Simulation summary

| formula | system | theory | remark | result |
|---|---|---|---|---|
| Ge(110):H (1 H per top Ge) | etch step (*Ge)(*GeH)2Ge• + SF4(g) → (*Ge)(*GeH)2GeF + SF3(g) (the dangling bond taking F from SF4), 1.36 nm² supercell | HSE06-D3(BJ)//r²SCAN+rVV10 with a ωB97M-V cluster correction | not checked against measurements; its electronic state is in doubt | reaction energy (from the separated reactants to the adsorbed products, before desorption) -1.01 eV |
| reaction Hf(CH3)(Cp)* → Hf(CH3)* + (Cp)* on Si-terminated HfSi(210) (axes b < c < a) | - | r²SCAN+rVV10//rev-vdW-DF2 | this method puts whole depositions too far uphill | reaction energy (each species adsorbed separately) 1.73 eV |
| splitting of surface-bound SiClF2 into surface-bound SiClF and one fluorine adatom on the molybdenum/silicon-terminated (110) face of tetragonal MoSi2 | - | rev-vdW-DF2 | not checked against measurements | reaction energy (each species adsorbed separately) 0.65 eV |
| the reaction AlH2(iPr-amd)* → AlH2* + iPr-amd* on Al/Cu-terminated θ-CuAl2(101) | iPr-amd: N,N'-diisopropylacetamidinate | optB88-vdW//rev-vdW-DF2 | this method puts whole depositions too far uphill | reaction energy (each species adsorbed separately) 0.19 eV |
| the reaction CH* → C* + H* on Al/Ru-terminated RuAl(110) | - | RPBE//rev-vdW-DF2 | not checked against measurements | reaction energy (each species adsorbed separately) 0.03 eV |
| bare bixbyite In2O3(111) | ligand transfer O* + NbF5 → O-NbF4* + F*, which hands F to a top In atom (originally bonded to 5 O), 1.78 nm² cell | r²SCAN+rVV10 | not checked against measurements; a halogen has also taken the site of a surface O; includes a rearrangement of the surface | reaction energy (from the separated reactants to the product) -2.11 eV |
| elementary step Mo(N(CH3)2)4(NH3)* → Mo(N(CH3)2)4(NH2)* + H* on the Mo/N-terminated β-Mo2N(001) surface | - | rev-vdW-DF2 | this method puts whole depositions too far uphill | reaction energy (each species adsorbed separately) -1.34 eV |
| step N2H4* + O* → NH2NH* + OH* on Ru(0001) with a preadsorbed O coverage of 5.9 nm⁻² | 1.02 nm² surface supercell | RPBE//rev-vdW-DF2 | not checked against measurements | reaction energy (each species adsorbed separately) 0.00 eV |
| the reaction SiH3CH3* → SiH2CH3* + H* on Si-terminated Mo3Si(110) precovered with 17.7 Si per nm² | 1.35 nm² cell | optB88-vdW//rev-vdW-DF2 | not checked against measurements; the surface itself rearranges; the layer rearranges into a lower form than its reference; the search may have missed a lower arrangement of the layer | reaction energy (each species adsorbed separately) -0.52 eV |
| otherwise bare Si(001)-(2×1) | reaction CH3* + H* → CH4(g) (recombinative desorption) at facing atoms of two dimer rows (Ge-CH3 and Ge-H), surface cell area 2.36 nm² | rev-vdW-DF2//r²SCAN+rVV10 | not checked against measurements; a bare dimer is flat rather than buckled in some state; a state with two lone dangling bonds may have a lower, spin-polarized form; its electronic state is in doubt | reaction energy (to the adsorbed products, before desorption) 0.97 eV |
| the reaction Ni(Me-amd)2* + O* → Ni(CH3NC(CH3)NCH2)(Me-amd)* + OH* on Ni(111) | Me-amd: N,N'-dimethylacetamidinate | optB88-vdW//rev-vdW-DF2 | this method puts whole depositions too far uphill | reaction energy (each species adsorbed separately) 0.04 eV |
| hydroxylated α-Al2O3 substrate, (0001) face, bridging OH site density 15.3 nm⁻² | reaction O-H* + O-BCl2* → (O)2BCl* + HCl (later ligand exchange; following O-H* + BCl3 → O-BCl2* + HCl; the grafted B is bonded to one O of the surface), surface cell area 1.37 nm² | ωB97M-V//r²SCAN+rVV10 | not checked against measurements | reaction energy (to the separated products, at the best site found) -0.17 eV |
| amorphous GeO2 | reaction Ge-O + HBr → Ge-Br + H-O of one molecule with one Ge-O bond, at one 1.76 Å bond picked as typical, with the attacked Ge bonded to 4 O, and the leaving O to 2 Ge at an angle of 116° to the bond | PBE0-D3(BJ) on r²SCAN+rVV10 geometries | the same calculation in r2SCAN+rVV10 missed its lab check on reaction energies; a learned potential made the glass; the attacked bond doesn't fully break | reaction energy (from the free gas and the empty glass, negative if favourable) 0.59 eV |
| elementary step Nb(CH3)* → CH3* + Nb* on an Si-terminated NbSi2(10-12) slab carrying 9.8 preadsorbed Si per nm² | 1.53 nm² surface supercell | rev-vdW-DF2 | this method puts whole depositions too far uphill; the surface itself rearranges | reaction energy (each species adsorbed separately) -0.88 eV |
| detachment of the hexafluoroacetylacetonato ligand from Rh(hfac)(CO)2 to form Rh(CO)2 on Rh(100) (reactant and both products adsorbed) | hfac: hexafluoroacetylacetonate | rev-vdW-DF2 | this method puts whole depositions too far uphill | reaction energy (each species adsorbed separately) 0.10 eV |
| β-ZrF4(100) with one added ZrF4 unit | ligand transfer F* + TiCl4 → Cl* + TiFCl3, which hands Cl to the added Zr atom (originally bonded to 6 F; already with 2 Cl in place of as many F), 1.54 nm² cell | HSE06-D3(BJ)//r²SCAN+rVV10 | not checked against measurements; other bonds change too | reaction energy (from the separated reactants to the separated products) 0.11 eV; desorption energy of the gaseous product 0.47 eV |
| 5-coordinate surface site on α-AlF3(01-12) | ligand transfer F* + Ga(NMe2)3 → NMe2* + GaF(NMe2)2, which hands NMe2 to a top Al atom (originally bonded to 5 F), surface unit cell of 1.92 nm² | ωB97M-V//r²SCAN+rVV10 | not checked against measurements | reaction energy (from the separated reactants to the separated products, in the surface's lowest form found) 0.43 eV |
| amorphous hydrogenated silicon carbide (a-SiC:H) containing 42 at.% hydrogen (Si40C44H60 model) | reaction Si-C + HCl → Si-Cl + H-C of one molecule with one Si-C bond, at a representative 1.92 Å Si–C bond, with the attacked Si coordinated by 4 C, and the leaving C by 2 H and 2 Si at 103°, 109° and 120° to that bond | r²SCAN on r²SCAN+rVV10 geometries | the same calculation in r2SCAN+rVV10 missed its lab check on reaction energies; the glass is a bond-switching model | reaction energy (from the free gas and the empty glass, negative if favourable) 1.99 eV |
| reaction AlH(CH3)2* → Al(CH3)2* + H* on Al-terminated γ-TiAl(110) precovered with 8.8 Cl per nm² | 1.37 nm² surface supercell | optB88-vdW//rev-vdW-DF2 | this method puts whole depositions too far uphill; the surface itself rearranges; the layer rearranges into a lower form than its reference; it may split as it lands; an adsorbed state may be short-lived; the layer has a lower arrangement that the search missed; the search may have missed a lower arrangement of the layer; may include a further rebuilding of the surface; the layer is metastable | reaction energy (each species adsorbed separately) -0.07 eV |
| AlCl2* + NiCl2* -> AlCl3* + NiCl* on Al-terminated Ni2Al3 (10-11) | - | RPBE//rev-vdW-DF2 | this method puts whole depositions too far uphill | reaction energy (each species adsorbed separately) -0.27 eV |
| step H2O* + F* → HF* + OH* on Mo(321) with a preadsorbed F coverage of 10.8 nm⁻² | 1.11 nm² surface supercell | rev-vdW-DF2 | not checked against measurements | reaction energy (each species adsorbed separately) -0.11 eV |
| reaction iPr-dad* → CH3CH(CH3)NCHCH* + CH3CH(CH3)N* on Ni/Si-terminated NiSi(010) (axes b < a < c) | iPr-dad: 1,4-diisopropyl-1,4-diazabutadiene | optB88-vdW//rev-vdW-DF2 | not checked against measurements | reaction energy (each species adsorbed separately) -0.99 eV |
| scission of surface-bound CH2NH2 into surface-bound CH2 and NH2 on Pt(111) | - | optB88-vdW//rev-vdW-DF2 | not checked against measurements | reaction energy (each species adsorbed separately) 0.60 eV |
| cyclo[CCCH2CH2CHCHCH2CH2]* + O* → cyclo[CCCH2CH2CCHCH2CH2]* + OH* on Ir(100) | - | r²SCAN+rVV10//rev-vdW-DF2 | not checked against measurements | reaction energy (each species adsorbed separately) -0.65 eV |
| amorphous HfAl2O5 | reaction Al-O + H2 → Al-H + H-O of one molecule with one Al-O bond, at one 1.79 Å bond picked as typical, with the attacked Al bonded to 4 O, and the leaving O to 2 Al and 2 Hf at angles of 107°, 109° and 110° to the bond | PBE0-D3(BJ) on r²SCAN+rVV10 geometries | the same calculation in r2SCAN+rVV10 missed its lab check on reaction energies; a learned potential made the glass; other bonds change too; the search is unsure in glasses with a metal; the attacked bond doesn't fully break | reaction energy (from the free gas and the empty glass, negative if favourable) 1.84 eV |
| the reaction SiH2Cl2* → SiH2Cl* + Cl* on Co/Si-terminated CoSi(100) precovered with 1.9 (Cp) per nm² | 1.56 nm² cell | r²SCAN+rVV10//rev-vdW-DF2 | not checked against measurements; the slab's lower magnetic state isn't used | reaction energy (each species adsorbed separately) -0.13 eV |
| bare Si(001)-(2×1) surface, biaxial strain +3.0% | reaction In (adatom) + Si (top layer) → In (top layer) + Si (adatom) (an adatom's exchange into the top layer), surface cell area 2.51 nm² | r²SCAN+rVV10 | not checked against measurements; a bare dimer is flat rather than buckled in some state; its electronic state is in doubt; on this stretched face a flat dimer may be lower | reaction energy (to the product, at the best site found) 0.41 eV |
| hydroxylated monoclinic HfO2 (001) with a bridging OH density of 7.6 nm⁻² | reaction O-H* + O-Ta(NtBu)(NEt2)2* → (O)2Ta(NtBu)(NEt2)* + HNEt2 (later ligand exchange; following O-H* + Ta(NtBu)(NEt2)3 → O-Ta(NtBu)(NEt2)2* + HNEt2; the grafted Ta is bonded to two O and one OH of the surface), 1.06 nm² surface cell | rev-vdW-DF2//r²SCAN+rVV10 | not checked against measurements | reaction energy (to the separated products) 1.46 eV; reaction energy (to the separated products, at the best site found) 0.88 eV; reaction energy (to the adsorbed products, before desorption) -0.13 eV; desorption energy of the gaseous product 1.58 eV |
| cyclo[CH(SiI)CHCHCHCH](ads) → cyclo[CH(Si)CHCHCHCH](ads) + I(ads) on Si-terminated ZrSi2(021), axes ordered c < a < b | - | optB88-vdW//rev-vdW-DF2 | not checked against measurements | reaction energy (each species adsorbed separately) -0.88 eV |
| a-InGaZnO4 surface, OH coverage 6.9 nm⁻² | reaction O-H* + O-Ta(NtBu)(NEt2)2* → (O)2Ta(NtBu)(NEt2)* + HNEt2 (later ligand exchange; following O-H* + Ta(NtBu)(NEt2)3 → O-Ta(NtBu)(NEt2)2* + HNEt2; the grafted Ta is bonded to two O of the surface), surface cell area 1.16 nm² | HSE06-D3(BJ)//r²SCAN+rVV10 | not checked against measurements; one patch of a glass that a learned potential made | reaction energy (to the separated products) 1.24 eV; reaction energy (to the adsorbed products, before desorption) 0.88 eV; desorption energy of the gaseous product 0.36 eV |
| β-Si3N4(10-10) surface with 4.5 NH2 groups and 4.5 NH groups per nm² | etch step (*N)2SiF2 + HCl(g) → (*N)SiClF2 + *NH (HCl breaking the Si-N back bond; once the site has reacted with 1 HF), 1.32 nm² supercell | rev-vdW-DF2//r²SCAN+rVV10 | not checked against measurements | reaction energy (from the separated reactants to the product) -0.37 eV |
| Y2O3 (bixbyite), (111) surface, no adsorbates | ligand transfer O* + Hacnac → O-H* + acnac* (acnac = 4-iminopent-2-en-2-olate), which hands acnac to a top Y atom (originally bonded to 5 O), surface unit cell of 1.94 nm² | rev-vdW-DF2//r²SCAN+rVV10 | not checked against measurements; the ligand ends on another atom | reaction energy (from the separated reactants to the product) -2.17 eV |